First-principles data

Compound & Symmetry & System & Theory & Remark & Result \\
\hline
Zr3NbTi2Ge4 & Amm2 & +1.6% biaxial strain in the (100) plane & r²SCAN & - & density of states within about 0.2 eV of the Fermi energy 0.728 states/eV per atom; strain-induced change in total energy 6.716 meV atom⁻¹; average of the two in-plane principal stresses (tension taken as positive) 3.736 GPa \\
Mg2Ga2Sn3 & P-1 & - & PBEsol & - & lowest ω_opt(Γ) (< 0 if imaginary) 31.65 cm-1 \\
tetragonal CoCuSn & I4mm & pressure: 8 GPa & HSE06 & - & magnetic moment 0.64 μ_B/atom \\
monoclinic Pt2GaSi & P2_1/m & - & MACE-MPA-0 (machine-learned potential) & without LO-TO splitting & highest-frequency Γ mode without LO–TO splitting 340 cm-1 \\
Mo3Se4Te2 & P-6m2 & - & HSE06+D3(BJ) & - & theoretical VBM–CBM gap 0.93 eV \\
tetragonal Cu3BiSe4 & I-42m & - & LDA & - & atomic volume 22.1 Å3/atom \\
chalcopyrite MgSnSb2 & - & - & PET-OMAD-S (machine-learned potential) & without LO-TO splitting & highest-frequency Γ mode without LO–TO splitting 253 cm-1 \\
rhombohedral CaIn2PbCl6 & R3 & - & PET-OMAD-S (machine-learned potential) & without LO-TO splitting & highest-frequency Γ mode without LO–TO splitting 239 cm-1 \\
MgSc2GeN4 & I-42m & - & MN12-L & - & theoretical Eg (direct) 3.608 eV \\
Ta2GaC MAX phase & P6_3/mmc & +2.25% [1-100] uniaxial strain & r²SCAN-L & - & density of states within about 0.2 eV of the Fermi energy 0.407 states/eV per atom \\
tetragonal Hf3NbO8 & P-4m2 & -1.5% biaxial strain parallel to (001) & PET-OMat-S (machine-learned potential) & - & strain-induced change in total energy 8.702 meV atom⁻¹; average of the two in-plane principal stresses (tension taken as positive) -8.513 GPa \\
hexagonal TaTiPtAl3 & P-6m2 & - & PET-MAD-S 1.6 (machine-learned potential) & - & energy difference ΔE with respect to the P63mc ordered configuration 3.213 meV atom⁻¹ \\
Rh2AlInO8 & P-1 & - & PET-OMat-S (machine-learned potential) & - & atomic volume 11.0 Å3/atom \\
IrGa & Pnma & on the lattice of IrSi & PBEsol & - & theoretical VBM–CBM gap 0.00 eV \\
CTe2 & P42/mnm & at 2 GPa & HSE06+D3(BJ) & - & theoretical VBM–CBM gap 0.42 eV \\
rhombohedral Ti2Nb2CrN5 & R-3m & ordered, space group R-3m, 14% unlike pairs & MACE-MPA-0 (machine-learned potential) & - & formation enthalpy -1.17 eV per atom \\